Ge₂InSbTe₅ (space group No. 8) was studied in DFT-PBE, where its minimum first-shell distance around Ge equals 2.741 angstrom and its maximum first-shell bond length around germanium equals 3.416 angstrom.
Within DFT-PBE, SnGeSi₂O₈ (space group No. 10) is found to have a minimum first-shell distance around Ge of 1.905 angstrom and a maximum first-shell bond length around germanium of 1.947 angstrom.
Within DFT-r2SCAN, ordered Ge₁.₅Si₁.₅N₄ (space group No. 6) is found to have a minimum first-shell distance around Ge of 1.797 angstrom and a maximum first-shell bond length around germanium of 1.850 angstrom.
ordered Ge₀.₇₅Si₀.₂₅O₂ (space group No. 10) was studied in DFT-PBE, where its minimum first-shell distance around Ge equals 1.875 angstrom and its maximum first-shell bond length around germanium equals 1.959 angstrom.
Within DFT-PBEsol, GeSi₁₃ (space group No. 8) is found to have a minimum first-shell distance around Ge of 2.385 angstrom and a maximum first-shell bond length around germanium of 2.397 angstrom.
Ge₂BiSbS₅ (space group No. 8) was studied in DFT-r2SCAN, where its minimum first-shell distance around Ge equals 2.347 angstrom and its maximum first-shell bond length around germanium equals 3.473 angstrom.
ordered GeS₀.₂₅Te₀.₇₅ (space group No. 6) was studied in rev-vdW-DF2, where its minimum first-shell distance around Ge equals 2.495 angstrom and its maximum first-shell bond length around germanium equals 3.294 angstrom.
CdGeN₂ (space group No. 156) was studied in DFT-PBE (remark: doubtful), where its minimum first-shell distance around Ge equals 1.785 angstrom and its maximum first-shell bond length around germanium equals 1.785 angstrom.
Within DFT-r2SCAN, Zn2SiGeP4 (space group Pc) is found to have a minimum first-shell distance around Ge of 2.313 angstrom and a maximum first-shell bond length around germanium of 2.345 angstrom.
Within DFT-PBE, SiGeN2O (space group Cc) is found to have a minimum first-shell distance around Ge of 1.780 angstrom and a maximum first-shell bond length around germanium of 1.847 angstrom.
Within r²SCAN+D3(BJ), Ge2Si5C5 (space group Cm) is found to have a minimum first-shell distance around Ge of 1.896 angstrom and a maximum first-shell bond length around germanium of 2.967 angstrom.
HfSnGe₄Si₂O₁₆ (space group No. 8) was studied in DFT-r2SCAN, where its minimum first-shell distance around Ge equals 1.883 angstrom and its maximum first-shell bond length around germanium equals 1.916 angstrom.